Simulation summary

- Hf2ZrTiO8 (I-4): DFT (LDA) energy of mixing from Hf3TiO8 and Zr3TiO8 in the I-42m structure 0.161 meV/atom